Relaxed structures from a DFT study of Pt on Y's site in YAl3N4 (Cm)

They can include metastable forms and reference structures, such as a clean host or a free molecule. Learned potentials proposed many of the starting structures, and made any amorphous part.

A periodic cell (Al54N72PtY17, charge -2, atomic moments summing to 0.7 μB), relaxed in r2SCAN with forces of up to 0.10 eV/Å left:
144
Lattice="-6.4205 -3.2708 -10.0826 -5.9223 -11.4476 0.0128 -11.8446 6.5415 0.0256" pbc="T T T"
Y -18.285 -9.792 -10.053
Y -18.281 -6.505 -10.052
Y -12.315 -4.951 -10.062
Y -18.257 -3.155 -10.055
Y -12.319 -1.631 -10.066
Pt -7.05 -3.273 -9.894
N -12.195 -9.999 -8.794
N -18.127 -1.452 -8.781
N -18.063 -8.153 -8.718
N -12.215 -6.625 -8.748
N -18.1 -4.838 -8.744
N -12.232 -3.288 -8.733
N -12.201 0.017 -8.722
N -12.104 -13.293 -8.62
N -15.437 -9.826 -8.6
N -9.548 -8.203 -8.624
N -15.44 -6.527 -8.599
N -21.339 -4.941 -8.586
N -9.603 -4.932 -8.592
N -15.466 -3.229 -8.603
N -9.591 -1.631 -8.592
N -15.425 0.046 -8.595
N -18.031 1.849 -8.598
N -21.228 -8.174 -8.547
Al -10.504 -9.884 -8.022
Al -16.375 -8.178 -7.975
Al -10.516 -6.574 -7.993
Al -16.409 -4.876 -7.984
Al -10.529 -3.28 -7.983
Al -16.438 -1.551 -8.003
Al -10.498 -0.001 -7.977
Al -22.265 -6.631 -7.941
Al -16.347 1.737 -7.948
Al -7.762 -4.791 -7.669
Al -7.752 -1.757 -7.667
Al -13.65 -9.896 -7.647
Al -19.528 -8.162 -7.591
Al -13.682 -6.573 -7.63
Al -19.576 -4.881 -7.623
Al -13.7 -3.265 -7.617
Al -19.591 -1.566 -7.644
Al -13.675 0.018 -7.611
N -13.535 -11.52 -6.654
N -13.545 -8.232 -6.665
N -7.632 -6.479 -6.675
N -19.453 -3.223 -6.667
N -19.42 -6.511 -6.631
N -13.569 -4.926 -6.642
N -13.56 -1.626 -6.622
N -13.511 1.648 -6.613
N -7.666 -3.275 -6.528
N -11.06 -9.836 -6.144
N -16.947 -8.174 -6.101
N -11.071 -6.559 -6.118
N -16.965 -4.878 -6.116
N -11.091 -3.278 -6.113
N -5.075 -1.655 -6.08
N -16.989 -1.599 -6.136
N -11.042 -0.005 -6.099
N -16.927 1.65 -6.052
Al -11.922 -11.489 -5.618
Al -11.941 -8.204 -5.619
Al -17.831 -6.529 -5.588
Al -6.022 -6.5 -5.638
Al -11.961 -4.92 -5.605
Al -6.01 -3.271 -5.583
Al -17.861 -3.237 -5.613
Al -11.952 -1.632 -5.59
Al -11.913 1.637 -5.582
Y -9.117 -9.792 -5.079
Y -9.121 -6.521 -5.06
Y -15.02 -8.191 -5.017
Y -20.909 -6.553 -5.002
Y -15.054 -4.903 -5.004
Y -9.179 -3.267 -4.988
Y -15.079 -1.626 -5.022
Y -9.091 -0.017 -5.041
Y -15.006 1.639 -4.994
N -8.979 -11.423 -3.739
N -8.998 -8.163 -3.713
N -14.913 -6.553 -3.679
N -8.995 -4.918 -3.664
N -14.91 -3.254 -3.679
N -8.982 -1.626 -3.652
N -14.902 -0.008 -3.657
N -8.981 1.619 -3.683
N -12.25 -8.183 -3.574
N -18.16 -6.544 -3.577
N -6.324 -6.532 -3.579
N -12.247 -4.91 -3.559
N -18.16 -3.246 -3.59
N -6.313 -0.005 -3.574
N -12.234 1.632 -3.553
N -14.896 3.27 -3.647
N -6.317 -3.272 -3.54
N -12.232 -1.638 -3.548
Al -7.291 -8.166 -2.957
Al -19.087 -4.89 -2.955
Al -13.219 -6.544 -2.924
Al -7.282 -4.903 -2.935
Al -13.218 -3.271 -2.921
Al -7.267 -1.634 -2.929
Al -13.199 -0.008 -2.919
Al -7.271 1.624 -2.943
Al -13.192 3.273 -2.911
Al -10.468 -8.176 -2.586
Al -10.479 -4.914 -2.561
Al -4.543 -3.27 -2.576
Al -10.469 -1.626 -2.553
Al -16.398 -0.01 -2.553
Al -4.509 0.003 -2.594
Al -10.463 1.645 -2.566
Al -16.398 -6.499 -2.535
Al -16.399 -3.305 -2.537
N -10.351 -9.8 -1.6
N -10.361 -6.547 -1.581
N -16.29 -4.902 -1.593
N -4.424 -4.91 -1.601
N -10.351 -3.273 -1.576
N -16.269 -1.634 -1.577
N -4.421 -1.634 -1.605
N -10.34 0.005 -1.579
N -10.342 3.271 -1.594
N -2.05 0.005 -1.261
N -7.859 -8.163 -1.096
N -13.78 -6.537 -1.064
N -7.852 -4.907 -1.066
N -13.778 -3.273 -1.062
N -7.838 -1.631 -1.056
N -13.762 -0.004 -1.056
N -7.835 1.64 -1.072
N -13.77 3.258 -1.055
Al -8.708 -9.821 -0.558
Al -8.731 -6.557 -0.561
Al -8.728 -3.272 -0.552
Al -2.778 -1.621 -0.563
Al -8.725 0.008 -0.553
Al -14.648 1.642 -0.55
Al -8.734 3.28 -0.563
Al -14.754 -4.902 -0.531
Al -14.656 -1.638 -0.549
Y -5.923 -8.488 -0.011
Y -5.915 -5.03 0.01
Y -11.831 3.585 0.01

A periodic cell (Al54N72PtY17, atomic moments summing to 0.8 μB), relaxed in r2SCAN:
144
Lattice="-6.4205 -3.2708 -10.0826 -5.9223 -11.4476 0.0128 -11.8446 6.5415 0.0256" pbc="T T T"
Y -12.342 -11.69 -10.053
Y -18.29 -9.802 -10.054
Pt -6.847 -3.269 -10.017
Y -18.248 0.249 -10.037
N -12.179 -9.959 -8.781
N -18.104 -1.482 -8.767
N -12.108 -13.372 -8.653
N -18.058 -8.162 -8.723
N -12.186 -6.592 -8.748
N -18.101 -4.855 -8.743
N -12.203 -3.287 -8.745
N -12.183 -0.007 -8.733
N -15.424 -9.829 -8.604
N -9.526 -8.193 -8.624
N -15.43 -6.531 -8.606
N -21.36 -4.944 -8.583
N -9.519 -4.906 -8.627
N -15.451 -3.238 -8.611
N -9.514 -1.653 -8.63
N -15.439 0.05 -8.599
N -18.032 1.931 -8.635
N -21.23 -8.174 -8.541
Al -10.485 -9.86 -8.012
Al -16.367 -8.179 -7.981
Al -10.486 -6.562 -8.001
Al -16.402 -4.885 -7.99
Al -10.501 -3.28 -7.997
Al -16.409 -1.575 -7.994
Al -10.477 -0.007 -7.994
Al -22.245 -6.632 -7.933
Al -16.324 1.737 -7.941
Al -13.649 -9.867 -7.648
Al -19.513 -8.169 -7.586
Al -13.669 -6.56 -7.636
Al -19.574 -4.889 -7.62
Al -7.749 -4.815 -7.621
Al -13.68 -3.27 -7.625
Al -7.744 -1.732 -7.621
Al -19.581 -1.585 -7.645
Al -13.662 0.008 -7.614
N -13.508 -11.515 -6.68
N -13.54 -8.216 -6.66
N -7.592 -6.48 -6.695
N -19.452 -3.229 -6.663
N -19.428 -6.519 -6.627
N -13.555 -4.922 -6.643
N -13.557 -1.633 -6.629
N -13.507 1.637 -6.622
N -7.661 -3.274 -6.542
N -11.05 -9.824 -6.14
N -16.941 -8.176 -6.104
N -11.041 -6.548 -6.124
N -16.961 -4.885 -6.119
N -11.073 -3.278 -6.132
N -5.087 -1.65 -6.107
N -16.965 -1.609 -6.127
N -11.024 -0.015 -6.115
N -16.929 1.651 -6.076
Al -11.909 -11.472 -5.62
Al -11.931 -8.189 -5.621
Al -17.829 -6.533 -5.599
Al -11.947 -4.918 -5.611
Al -6.006 -3.27 -5.58
Al -17.851 -3.243 -5.62
Al -11.944 -1.637 -5.604
Al -17.838 0.029 -5.603
Al -11.903 1.629 -5.593
Y -9.112 -9.793 -5.071
Y -9.092 -6.525 -5.06
Y -9.078 0.001 -5.054
Y -15.018 -8.156 -5.011
Y -20.92 -6.56 -5.005
Y -15.049 -4.904 -5.014
Y -9.18 -3.266 -4.986
Y -15.055 -1.655 -5.004
Y -15 1.625 -4.997
N -8.986 -11.432 -3.728
N -8.997 -8.163 -3.706
N -9 -4.922 -3.669
N -8.997 -1.61 -3.671
N -14.917 -0.023 -3.657
N -9.001 1.64 -3.695
N -14.899 3.263 -3.652
N -12.264 -8.17 -3.57
N -18.168 -6.545 -3.576
N -14.954 -6.519 -3.636
N -6.326 -6.531 -3.585
N -12.26 -4.909 -3.56
N -18.169 -3.251 -3.586
N -14.954 -3.291 -3.632
N -6.32 -3.264 -3.552
N -12.256 -1.651 -3.558
N -6.326 0.004 -3.586
N -12.245 1.625 -3.562
Al -7.291 -8.162 -2.955
Al -19.094 -4.895 -2.998
Al -7.294 1.64 -2.952
Al -13.235 -6.527 -2.914
Al -7.288 -4.902 -2.937
Al -13.235 -3.285 -2.912
Al -7.288 -1.629 -2.941
Al -13.208 -0.016 -2.922
Al -13.194 3.261 -2.919
Al -10.478 -8.169 -2.592
Al -10.485 -4.917 -2.563
Al -4.548 -3.272 -2.587
Al -10.484 -1.628 -2.565
Al -16.407 -0.003 -2.552
Al -4.544 0.005 -2.62
Al -10.482 1.637 -2.574
Al -16.448 -6.531 -2.534
Al -16.451 -3.274 -2.532
N -10.337 -9.814 -1.609
N -10.361 -6.552 -1.577
N -4.423 -4.901 -1.6
N -10.358 -3.272 -1.587
N -16.303 -1.628 -1.557
N -4.407 -1.62 -1.613
N -10.354 0.003 -1.588
N -10.377 3.266 -1.58
N -16.391 -4.904 -1.493
N -1.927 0.005 -1.235
N -7.84 -8.172 -1.084
N -13.809 -6.52 -1.053
N -7.849 -4.907 -1.07
N -7.847 -1.628 -1.072
N -13.77 -0.01 -1.057
N -7.853 1.649 -1.083
N -13.809 -3.288 -1.049
N -13.75 3.266 -1.05
Al -8.732 -9.798 -0.578
Al -8.73 -6.551 -0.561
Al -8.736 -3.272 -0.561
Al -2.802 -1.646 -0.584
Al -8.738 0.007 -0.564
Al -14.646 1.639 -0.55
Al -8.749 3.281 -0.564
Al -14.736 -4.902 -0.476
Al -14.669 -1.637 -0.545
Y -5.916 -4.997 0.01
Y -11.864 -3.248 0.024
Y -5.912 -1.668 0
Y -11.839 0.095 0.026
Y -5.917 1.629 -0.005

A periodic cell (Al54N72PtY17, charge +2, atomic moments summing to 0.8 μB), relaxed in r2SCAN with forces of up to 0.12 eV/Å left:
144
Lattice="-6.4205 -3.2708 -10.0826 -5.9223 -11.4476 0.0128 -11.8446 6.5415 0.0256" pbc="T T T"
Y -12.319 -11.59 -10.027
Pt -24.112 -8.173 -10.028
Y -18.234 0.146 -10.018
N -12.182 -9.905 -8.751
N -12.188 -13.352 -8.656
N -18.091 -8.167 -8.732
N -12.191 -6.57 -8.74
N -18.125 -4.877 -8.732
N -12.211 -3.283 -8.746
N -18.118 -1.541 -8.745
N -12.2 -0.009 -8.742
N -15.436 -9.825 -8.606
N -21.3 -8.174 -8.579
N -9.529 -8.188 -8.622
N -15.444 -6.537 -8.61
N -21.396 -4.943 -8.595
N -9.516 -4.899 -8.629
N -15.461 -3.252 -8.616
N -9.515 -1.651 -8.63
N -15.48 0.043 -8.618
N -18.118 1.91 -8.649
Al -10.482 -9.833 -7.988
Al -16.39 -8.177 -7.991
Al -10.498 -6.564 -7.989
Al -16.413 -4.897 -7.992
Al -10.523 -3.277 -7.992
Al -16.412 -1.61 -7.989
Al -10.499 0.007 -7.997
Al -22.234 -6.6 -7.921
Al -16.319 1.702 -7.943
Al -13.67 -9.839 -7.641
Al -19.534 -8.173 -7.589
Al -13.678 -6.553 -7.633
Al -19.594 -4.896 -7.612
Al -7.833 -4.84 -7.601
Al -13.691 -3.276 -7.631
Al -7.83 -1.703 -7.601
Al -19.605 -1.61 -7.634
Al -13.675 0 -7.623
N -13.517 -11.502 -6.683
N -7.604 -6.49 -6.703
N -13.541 -8.206 -6.646
N -19.481 -6.532 -6.617
N -13.564 -4.918 -6.637
N -7.664 -3.27 -6.571
N -19.483 -3.243 -6.639
N -13.57 -1.635 -6.642
N -13.55 1.633 -6.635
N -11.034 -9.826 -6.119
N -16.969 -8.18 -6.118
N -11.04 -6.548 -6.118
N -16.982 -4.896 -6.121
N -11.073 -3.276 -6.134
N -16.971 -1.617 -6.127
N -5.099 -1.645 -6.136
N -11.045 -0.01 -6.126
N -16.961 1.655 -6.125
Al -11.919 -11.457 -5.618
Al -11.928 -8.188 -5.607
Al -17.851 -6.542 -5.615
Al -11.95 -4.919 -5.611
Al -17.859 -3.251 -5.627
Al -6.018 -3.263 -5.587
Al -11.954 -1.638 -5.614
Al -17.848 0.016 -5.609
Al -11.93 1.627 -5.605
Y -9.104 0.007 -5.058
Y -9.104 -9.825 -5.011
Y -15.041 -8.161 -5.027
Y -20.938 -6.531 -4.961
Y -9.097 -6.538 -5.049
Y -15.061 -4.909 -5.021
Y -9.183 -3.269 -4.985
Y -15.053 -1.655 -5.012
Y -15.033 1.631 -5.003
N -8.973 -8.171 -3.689
N -8.986 -4.924 -3.676
N -8.986 -1.607 -3.685
N -14.915 -0.017 -3.669
N -8.992 1.643 -3.701
N -14.886 3.267 -3.657
N -8.912 -11.441 -3.609
N -12.239 -8.176 -3.551
N -18.149 -6.559 -3.577
N -14.945 -6.527 -3.638
N -6.311 -6.526 -3.593
N -12.254 -4.913 -3.561
N -14.949 -3.296 -3.631
N -6.296 -3.257 -3.56
N -18.149 -3.245 -3.582
N -12.255 -1.653 -3.567
N -6.292 0.003 -3.577
N -12.24 1.621 -3.571
Al -19.012 -4.901 -2.962
Al -7.286 1.643 -2.956
Al -7.268 -8.153 -2.948
Al -13.217 -6.535 -2.927
Al -7.278 -4.899 -2.94
Al -13.219 -3.287 -2.927
Al -7.281 -1.627 -2.945
Al -13.204 -0.016 -2.934
Al -13.181 3.248 -2.925
Al -10.452 -8.176 -2.574
Al -16.449 -6.599 -2.584
Al -10.473 -4.921 -2.568
Al -4.524 -3.263 -2.575
Al -16.453 -3.212 -2.581
Al -10.476 -1.632 -2.576
Al -16.398 0.016 -2.56
Al -4.527 0.004 -2.582
Al -10.477 1.619 -2.584
N -10.27 -9.828 -1.574
N -10.339 -6.555 -1.577
N -4.407 -4.892 -1.597
N -10.348 -3.274 -1.599
N -16.305 -1.617 -1.557
N -4.344 -1.61 -1.581
N -10.346 -0.004 -1.596
N -10.381 3.252 -1.58
N -16.439 -4.906 -1.535
N -7.795 -8.165 -1.064
N -13.814 -6.52 -1.062
N -7.836 -4.903 -1.074
N -13.811 -3.291 -1.058
N -7.834 -1.63 -1.08
N -13.766 -0.014 -1.063
N -1.67 0.002 -1.079
N -7.844 1.646 -1.087
N -13.715 3.259 -1.042
Al -8.718 -6.537 -0.556
Al -8.729 -3.269 -0.568
Al -14.664 -1.632 -0.555
Al -8.731 0.001 -0.57
Al -8.743 3.269 -0.576
Al -8.684 -9.774 -0.536
Al -14.668 -4.903 -0.504
Al -2.759 -1.671 -0.543
Al -14.638 1.629 -0.543
Y -11.86 -6.537 0.014
Y -5.908 -4.96 0.01
Y -11.851 -3.256 0.01
Y -5.902 -1.659 -0.004
Y -11.831 0.057 0.018
Y -5.905 1.626 -0.012

A periodic cell (Al27N36PtY8, charge +3), relaxed in r2SCAN with forces of up to 0.31 eV/Å left:
72
Lattice="0 -9.8123 0 9.1326 0 5.0285 -8.6343 -4.9061 5.0669" pbc="T T T"
Y 0.028 -6.81 0.155
Y 0.028 -2.996 0.154
N 0.132 -4.905 1.139
N 0.083 -10.517 1.498
N 0.084 -9.108 1.497
Al 1.802 -4.904 2.022
Al 2.005 -8.31 2.134
Al 2.002 -1.502 2.132
Al -1.339 -4.904 2.303
Al -1.519 -11.295 2.518
Al -1.52 -8.327 2.515
N -1.129 -6.613 3.213
N -1.13 -3.196 3.218
N 4.743 -4.907 3.416
N 4.772 -8.225 3.475
N 4.772 -1.588 3.474
N -1.362 -9.81 3.649
N 1.278 -11.388 3.888
N 1.278 -8.233 3.888
N 1.283 -4.905 3.876
N -4.735 -9.81 4.006
N 7.292 -6.563 4.014
N -4.608 -6.535 3.986
N -4.609 -3.272 3.985
Al 0.434 -6.561 4.357
Al 0.433 -3.25 4.359
Al -5.576 -11.475 4.48
Al 6.367 -8.168 4.513
Al -5.574 -8.146 4.481
Al 6.39 -4.905 4.485
Al 6.366 -1.643 4.513
Al 0.336 -9.812 4.561
Al -5.386 -4.905 4.553
Y 3.216 -11.419 5.049
Y 3.216 -8.209 5.049
Y -2.582 -6.561 4.997
Y 3.213 -4.908 5.031
Y -2.585 -3.257 4.999
Y -2.874 -9.812 5.224
N -2.565 -11.524 6.443
N 3.259 -9.815 6.444
N -2.566 -8.103 6.442
N 0.105 -6.569 6.41
N 3.348 -6.573 6.373
N -2.484 -4.91 6.361
N 0.105 -3.244 6.411
N 3.347 -3.243 6.374
N -5.931 -11.524 6.514
N 5.984 -11.408 6.512
N 5.982 -8.214 6.512
N -5.93 -8.098 6.516
N -5.665 -4.906 6.532
N 5.995 -4.904 6.486
N 0.078 -9.812 6.554
Al 5.044 -6.533 7.125
Al -0.769 -4.907 7.076
Al 5.043 -3.277 7.125
Al -0.852 -11.451 7.178
Al 4.957 -9.811 7.179
Al -0.852 -8.174 7.177
Al 1.813 -12.971 7.385
Al 1.814 -6.655 7.384
Al -3.924 -4.907 7.504
Al -4.012 -11.496 7.569
Al 1.79 -9.814 7.589
Al -4.01 -8.13 7.57
N 1.94 -4.906 8.206
N 1.893 -11.483 8.548
N 1.895 -8.145 8.547
N -1.27 -4.906 9.043
N -1.342 -8.153 9.08
Pt 0.767 -4.904 9.637

A periodic cell (Al27N36PtY8, charge -1), relaxed in r2SCAN with forces of up to 0.17 eV/Å left:
72
Lattice="0 -9.8123 0 9.1326 0 5.0285 -8.6343 -4.9061 5.0669" pbc="T T T"
Y 0.019 -6.721 0.026
Y 0.019 -3.088 0.025
N 0.124 -4.904 1.21
N 0.137 -8.453 1.375
N 0.138 -1.358 1.378
Al 1.804 -4.905 2.036
Al 1.869 -8.284 2.1
Al 1.869 -1.528 2.1
Al -1.377 -11.347 2.434
Al -1.376 -8.271 2.432
Al -1.336 -4.904 2.365
N -1.189 -6.565 3.335
N -1.19 -3.242 3.335
N 4.71 -4.906 3.412
N -1.29 -9.809 3.54
N 4.746 -8.154 3.461
N 4.744 -1.658 3.459
N 1.269 -4.904 3.915
N 1.271 -11.433 3.967
N -4.694 -9.81 3.97
N 1.272 -8.188 3.966
N -4.661 -6.532 3.984
N -4.663 -3.276 3.984
Al 0.393 -6.552 4.428
Al 0.391 -3.257 4.427
Al -5.563 -11.461 4.469
Al 0.36 -9.811 4.503
Al -5.562 -8.161 4.469
Al 6.363 -8.209 4.471
Al -5.611 -4.906 4.543
Al 6.348 -4.905 4.454
Al 6.362 -1.601 4.47
Pt -8.117 -4.907 4.948
Y 3.219 -11.431 5.02
Y 3.219 -8.196 5.019
Y -2.682 -6.54 5.007
Y 3.204 -4.908 5.026
Y -2.684 -3.273 5.007
Y -2.797 -9.812 5.103
N -2.533 -4.907 6.345
N -2.591 -11.48 6.4
N 3.319 -9.813 6.388
N -2.591 -8.146 6.4
N 3.338 -6.559 6.36
N 3.337 -3.256 6.362
N -5.876 -11.474 6.516
N 0.067 -9.811 6.523
N -5.874 -8.15 6.516
N 5.997 -8.188 6.522
N 0.068 -6.559 6.463
N 5.993 -4.903 6.49
N 0.071 -3.252 6.464
N 5.996 -1.621 6.521
N -5.662 -4.907 6.689
Al -0.884 -11.45 7.148
Al 5.019 -9.81 7.133
Al -0.885 -8.172 7.148
Al 5.03 -6.541 7.132
Al 5.029 -3.269 7.133
Al -0.855 -4.904 7.19
Al 1.81 -6.581 7.42
Al 1.81 -3.231 7.424
Al -4.064 -11.47 7.519
Al 1.832 -9.811 7.504
Al -4.064 -8.155 7.519
Al -3.929 -4.905 7.567
N 2.011 -4.908 8.264
N 1.958 -11.449 8.461
N 1.959 -8.174 8.461
N -1.403 -11.448 9.027
N -1.403 -8.174 9.027
N -1.48 -4.904 8.984

A periodic cell (Al27N36PtY8, charge -3), relaxed in r2SCAN with forces of up to 0.22 eV/Å left:
72
Lattice="0 -9.8123 0 9.1326 0 5.0285 -8.6343 -4.9061 5.0669" pbc="T T T"
N 0.127 -4.854 1.273
N 0.169 -1.474 1.341
N 0.072 -8.209 1.405
N 2.952 -0.021 1.641
Al 1.804 -8.269 2.002
Al 1.807 -4.895 2.064
Al 1.826 -1.55 2.086
Al -1.299 -11.367 2.413
Al -1.376 -8.202 2.447
Al -1.329 -4.886 2.412
N 4.806 -8.159 3.437
N -1.243 -6.519 3.43
N -1.228 -3.242 3.413
N -1.256 -9.798 3.504
N 4.684 -4.908 3.464
N 4.755 -1.668 3.483
N -4.645 -13.077 3.988
N 1.261 -11.438 3.988
N -4.645 -9.796 3.955
N 1.259 -8.181 3.953
N -4.656 -6.532 3.982
N 1.267 -4.903 3.951
N 7.188 -0.021 3.962
Al 0.373 -6.555 4.447
Al -5.541 -11.447 4.464
Al 0.373 -9.801 4.481
Al -5.533 -8.162 4.472
Al 6.418 -8.21 4.486
Al -5.704 -4.867 4.508
Al 6.336 -4.904 4.477
Al 0.371 -3.256 4.47
Al 6.38 -1.61 4.501
Y 3.232 -8.213 4.923
Y 3.206 -1.636 5.034
Y -2.751 -9.815 5.072
Y -8.598 -7.979 5.068
Y -2.724 -6.532 5.066
Y 3.178 -4.894 5.11
Y -2.705 -3.293 5.064
N 3.361 -9.786 6.341
N 3.386 -6.635 6.3
N -2.581 -11.451 6.403
N -2.596 -8.18 6.418
N -2.501 -4.92 6.411
N 3.35 -3.224 6.405
N -5.836 -11.447 6.521
N 0.08 -9.804 6.514
N -5.83 -8.168 6.528
N 6.017 -8.178 6.531
N 0.081 -6.596 6.474
N 5.997 -4.901 6.506
N 0.073 -3.251 6.484
N 6.022 -1.623 6.527
Al -0.87 -11.452 7.146
Al 5.05 -9.802 7.115
Al 5.038 -6.555 7.133
Al 5.044 -3.252 7.148
Al -0.887 -8.184 7.153
Al -0.797 -4.91 7.246
Al 1.859 -6.651 7.388
Al -4.052 -11.451 7.528
Al 1.878 -9.788 7.466
Al -4.068 -8.173 7.541
Al 1.814 -13.088 7.585
Al -3.943 -4.922 7.579
N 2.102 -5.04 8.133
N 2.037 -11.363 8.418
N 2.007 -8.194 8.452
N -1.414 -11.424 9.017
N -1.416 -8.184 9.03
Pt 0.994 -14.252 9.789
Y 0.553 -11.532 10.052

A periodic cell (Al27N36PtY8, atomic moments summing to 0.8 μB), relaxed in r2SCAN with forces of up to 0.15 eV/Å left:
72
Lattice="0 -9.8123 0 9.1326 0 5.0285 -8.6343 -4.9061 5.0669" pbc="T T T"
Y 0.026 -6.701 0.033
Y 0.028 -3.105 0.031
N 0.138 -4.903 1.224
N 0.102 -8.456 1.385
N 0.111 -1.353 1.39
Al 1.821 -4.903 2.045
Al 1.849 -8.265 2.096
Al 1.854 -1.544 2.099
Al -1.326 -4.906 2.376
Al -1.389 -11.357 2.457
Al -1.392 -8.268 2.458
N -1.179 -6.566 3.344
N -1.177 -3.246 3.346
N 4.722 -4.906 3.416
N 4.771 -8.197 3.455
N 4.771 -1.617 3.453
N -1.287 -9.814 3.552
N 1.279 -4.903 3.916
N 1.295 -11.426 3.963
N -4.686 -9.81 3.975
N 1.294 -8.193 3.958
N -4.637 -6.53 3.98
N -4.639 -3.279 3.978
Al 0.411 -6.552 4.427
Al 0.412 -3.255 4.429
Al -5.548 -11.463 4.476
Al 0.373 -9.81 4.507
Al -5.547 -8.159 4.476
Al 6.384 -8.191 4.487
Al -5.555 -4.905 4.502
Al 6.354 -4.901 4.46
Al 6.384 -1.611 4.486
Pt -8.321 -4.906 4.948
Y 3.237 -8.191 5.031
Y -2.66 -6.536 5.017
Y 3.21 -4.908 5.027
Y -2.662 -3.275 5.015
Y 3.24 -1.628 5.033
Y -2.789 -9.812 5.12
N -2.578 -11.487 6.412
N 3.32 -9.816 6.396
N -2.578 -8.137 6.411
N 3.344 -6.549 6.382
N -2.514 -4.905 6.385
N 3.344 -3.27 6.385
N -5.869 -11.481 6.526
N 0.08 -9.811 6.529
N 6.001 -8.191 6.511
N -5.867 -8.138 6.527
N 0.091 -6.558 6.462
N 6.008 -4.904 6.49
N 0.093 -3.253 6.465
N 6.003 -1.616 6.508
N -5.726 -4.903 6.577
Al 5.021 -9.811 7.14
Al 5.049 -6.539 7.128
Al -0.803 -4.903 7.144
Al 5.05 -3.273 7.127
Al -0.868 -11.448 7.152
Al -0.868 -8.172 7.151
Al 1.822 -6.583 7.444
Al 1.823 -3.238 7.447
Al -4.051 -11.478 7.527
Al 1.84 -9.816 7.517
Al -4.051 -8.148 7.527
Al -3.98 -4.907 7.516
N 1.978 -4.913 8.349
N 1.97 -11.458 8.477
N 1.971 -8.176 8.477
N -1.396 -11.448 9.032
N -1.396 -8.167 9.031
N -1.318 -4.9 9.01

A periodic cell (Al27N36PtY8, charge +3), relaxed in HSE06 with forces of up to 0.12 eV/Å left:
72
Lattice="0 -9.8123 0 9.1326 0 5.0285 -8.6343 -4.9061 5.0669" pbc="T T T"
Y 0.013 -6.586 0.01
Y 0.013 -3.225 0.006
Pt 0.084 -9.816 0.068
N 0.129 -8.411 1.284
N 0.144 -4.904 1.278
N 0.131 -1.402 1.286
Al 1.975 -8.213 2.091
Al 1.851 -4.904 2.066
Al 1.975 -1.597 2.089
Al -1.357 -4.904 2.388
Al -1.467 -11.405 2.456
Al -1.468 -8.216 2.45
N -1.205 -6.573 3.35
N -1.237 -9.809 3.427
N 4.706 -4.906 3.433
N -1.208 -3.237 3.354
N 4.766 -8.194 3.468
N 4.76 -1.617 3.47
N 1.309 -8.187 3.879
N 1.282 -4.905 3.917
N 1.301 -1.624 3.874
N -4.648 -9.81 3.964
N -4.639 -6.517 3.999
N -4.641 -3.292 3.999
Al 0.397 -9.81 4.438
Al 0.414 -6.55 4.393
Al 0.41 -3.262 4.393
Al -5.528 -11.449 4.475
Al -5.528 -8.172 4.475
Al 6.352 -8.111 4.504
Al -5.498 -4.905 4.547
Al 6.326 -4.905 4.458
Al 6.348 -1.699 4.505
Y 3.194 -4.907 5.042
Y -2.726 -9.814 5.064
Y 3.223 -8.158 5.054
Y -2.662 -6.524 5.057
Y -2.668 -3.289 5.059
Y 3.213 -1.658 5.053
N -2.569 -11.465 6.381
N 3.313 -9.815 6.362
N -2.571 -8.16 6.381
N 3.302 -6.515 6.433
N 3.303 -3.298 6.434
N -5.847 -11.471 6.515
N 0.095 -9.811 6.472
N -5.847 -8.151 6.515
N 5.987 -8.174 6.484
N 0.116 -6.563 6.458
N -5.741 -4.905 6.539
N -2.471 -4.908 6.469
N 5.996 -4.904 6.491
N 0.119 -3.249 6.458
N 5.99 -1.636 6.484
Al -0.861 -11.435 7.122
Al 5.003 -9.812 7.126
Al -0.863 -8.188 7.121
Al -0.728 -4.906 7.086
Al 5.026 -6.508 7.15
Al 5.026 -3.3 7.15
Al 1.798 -13.003 7.472
Al -4.017 -11.452 7.52
Al 1.843 -9.812 7.486
Al -4.018 -8.171 7.521
Al 1.797 -6.62 7.469
Al -3.973 -4.906 7.54
N 1.962 -11.432 8.5
N 1.963 -8.191 8.498
N 1.807 -4.905 8.614
N -1.39 -11.431 9.014
N -1.391 -8.188 9.013
N -1.141 -4.901 9.073

A periodic cell (Al27N36PtY8, charge +2, net moment 1 μB), relaxed in HSE06 with forces of up to 0.22 eV/Å left:
72
Lattice="0 -9.8123 0 9.1326 0 5.0285 -8.6343 -4.9061 5.0669" pbc="T T T"
Y 0.017 -6.632 0.03
Y 0.018 -3.184 0.029
N 0.121 -8.446 1.338
N 0.142 -4.907 1.26
N 0.121 -1.371 1.338
Al 1.921 -8.241 2.096
Al 1.84 -4.908 2.061
Al 1.92 -1.573 2.095
Al -1.343 -4.91 2.386
Al -1.426 -11.387 2.46
Al -1.427 -8.245 2.458
N -1.195 -6.576 3.349
N 4.712 -4.91 3.426
N -1.198 -3.243 3.35
N -1.257 -9.815 3.487
N 4.771 -8.208 3.463
N 4.769 -1.613 3.462
N 1.31 -8.193 3.915
N 1.281 -4.905 3.917
N 1.307 -1.623 3.913
N -4.664 -9.812 3.971
N -4.645 -6.522 3.986
N -4.647 -3.292 3.985
Al 0.415 -6.556 4.405
Al 0.411 -3.259 4.406
Al -5.541 -11.457 4.474
Al 0.392 -9.814 4.471
Al -5.542 -8.168 4.475
Al 6.366 -8.139 4.491
Al -5.522 -4.907 4.525
Al 6.338 -4.907 4.457
Al 6.364 -1.675 4.49
Y -2.668 -6.533 5.036
Y 3.199 -4.915 5.036
Y -2.671 -3.285 5.036
Y -2.754 -9.818 5.091
Y 3.231 -8.175 5.051
Pt -8.572 -4.911 5.062
Y 3.228 -1.639 5.051
N -2.573 -11.481 6.392
N 3.315 -9.816 6.382
N -2.574 -8.152 6.39
N 3.311 -6.526 6.417
N -2.495 -4.909 6.425
N 3.31 -3.292 6.415
N -5.86 -11.483 6.522
N 0.089 -9.813 6.496
N 6.001 -8.186 6.489
N -5.861 -8.144 6.523
N 0.107 -6.564 6.452
N -5.746 -4.907 6.534
N 6.002 -4.907 6.49
N 0.109 -3.253 6.453
N 6.002 -1.63 6.487
Al -0.863 -11.442 7.131
Al 5.013 -9.814 7.132
Al -0.864 -8.186 7.131
Al 5.033 -6.519 7.136
Al -0.756 -4.908 7.073
Al 5.032 -3.295 7.135
Al 1.803 -13.033 7.468
Al -4.029 -11.469 7.523
Al 1.839 -9.817 7.504
Al -4.029 -8.163 7.522
Al 1.802 -6.599 7.468
Al -3.986 -4.91 7.517
N 1.956 -11.451 8.498
N 1.956 -8.183 8.497
N 1.811 -4.91 8.539
N -1.387 -11.443 9.02
N -1.388 -8.182 9.021
N -1.161 -4.905 9.019
